1. wurtzite AlN(0001) capacitor with Ru(0001) electrodes under short-circuit boundary conditions, 8 cation planes thick, hcp Ru strained to fit the film, abrupt single-domain model, with 1/3 N removed for each outermost cation at its top interface, polarized away from the top interface, at the interface that the polarization points toward: r2SCAN+rVV10 (remark: not checked against measurements) areal density of contacts from the film's Al to the electrode's Ru 24.0 per nm², shortest length of contacts from the film's Al to the electrode's Ru 2.60 Å, mean length of contacts from the film's Al to the electrode's Ru 2.85 Å